{"compound": "Ca2SrAs2P", "space_group": "Amm2, #38", "method": "vdW-DF-cx", "remark": "doubtful: it includes the strain energy of another functional's geometry", "mixing enthalpy with respect to P-62m Ca3As2P and P-62m Sr3As2P [meV per atom]": 11.97}